Computed values

Crystal; Space group; Method; Result
Sr3MnTa2O9; P-3m1; r²SCAN+U; volume 13 Å³/atom
La3B2N4; Immm; r²SCAN; "one-dimensional r.m.s. amplitude of vibration of lanthanum atoms at 298 K 0.066 Å; one-dimensional r.m.s. amplitude of vibration of boron atoms at 298 K 0.069 Å; one-dimensional r.m.s. amplitude of vibration of nitrogen atoms at 298 K 0.077 Å"